Computed values

elementary step MoO₂Cl₂* → MoO₂Cl* + Cl* on H-covered Mo(321) with 10.8 preadsorbed H atoms per nm², lateral cell area: 1.11 nm² / r2SCAN+rVV10//rev-vdW-DF2 (remark: the same calculation in rev-vdW-DF2 missed its lab check on clean surfaces' barriers; the layer rearranges into a higher form than its reference, and a lower one may exist; the top lies below the separated reactants or products) / apparent activation energy relative to the gas-phase reactant -5.07 eV
reaction Ru(dmbd)(CO)3* → Ru(CO)3* + dmbd* on Ru(0001), dmbd: 2,3-dimethylbutadiene / RPBE//rev-vdW-DF2 (remark: the path may rise further; only an estimate, as no saddle converged) / apparent activation energy relative to the gas-phase reactant 0.20 eV
reaction Rh(C2H4)2(Cp)* → Rh(cyclo[CCHCHCHCH])(C2H4)2* + H* on Rh(111) precovered with 3.8 NH per nm², lateral cell area: 1.57 nm² / RPBE//rev-vdW-DF2 (remark: any barrier to entering the layer is left out) / apparent activation energy relative to the gas-phase reactant 1.31 eV